tetragonal NiFe₄ (I4/mmm, #139), (001) surface, thickness t = 14.2 Å; EAM (force field); specific surface energy 1.7 J/m²